| crystal | space group | functional | result |
|---|---|---|---|
| BaYF₆ | P1̄ | HSE06 | calculated band gap 2.7 eV |
| AcBi₂O₄At | P4/mmm | r2SCAN shifted to the HSE06 gap + SOC | refractive index at 589 nm (across c) 2.76; refractive index at 589 nm (along c) 2.72 |
| Cu₃O₂F₂ | P2₁/c | r2SCAN | volume 11 Å³ per atom |
| KCaSmBr₆ | P3̄1c | r2SCAN+rVV10 | nearest neighbours (Sm–Br) 2.85 Å; nearest neighbours (Ca–Br) 2.88 Å; nearest neighbours (K–Br) 3.24 Å |
| Ba₃TaN₃Cl₂ | P6₃cm | r2SCAN | electrons per atom (filled shells, Ba 5p) 6.0; band centre from the valence band top (filled shells, Ba 5p) -12.44 eV; electrons per atom (filled shells, Ta 5d) 3.1; band centre from the valence band top (filled shells, Ta 5d) -2.51 eV; electrons per atom (filled shells, N 2p) 4.4; band centre from the valence band top (filled shells, N 2p) -1.54 eV |
| Ag₂PuCl₆ | P2₁/c | r2SCAN+rVV10 | formation energy -1.5 eV per atom |
| C₁₂H₁₂Eu₂O₁₆ | P1̄ | r2SCAN+rVV10 | elastic constant (C45) 9.0 GPa; elastic constant (C46) 8.9 GPa; elastic constant (C56) 5.3 GPa |
| Ti₈FeCo₂ | C2/m | r2SCAN | plasma frequency 2.35 eV; rms Fermi velocity 2.33 ×10⁵ m/s; resistivity times mean free path 22.3 ×10⁻¹⁶ Ω m²; lowest plasma frequency 1.89 eV; highest plasma frequency 3.02 eV; resistivity times mean free path along best axis 13.5 ×10⁻¹⁶ Ω m² |
| Bi₃O₃S | R3̄ | r2SCAN | mean Bader charge (Bi) 1.58 e; mean Bader charge (O) -1.22 e; mean Bader charge (S) -1.07 e |
| Y3Co2Pd | P4/mmm | r2SCAN | interband ε2 (3 eV) 12; interband ε2 (5 eV) 9.3 |
| Th₂Re₂Si₂C | C2/m | r2SCAN | unscreened plasma energy of free electrons 1.73 eV; least unscreened plasma energy over polarisations 1.51 eV; lowest plasmon 17.09 eV; sunlight absorbed by an opaque piece 50 %; daylight through a 10 nm film 22 %; width of hyperbolic range 0.00 eV |
| La₂Pd₉Al | Cmmm | r2SCAN | width of hyperbolic range 0.00 eV; mean interband ε2 from 800 to 2500 nm 36 |